According to optB88-vdW, Pb₂Pt₂SSe₃ (#99) has a ΔHf of -0.3 eV per atom.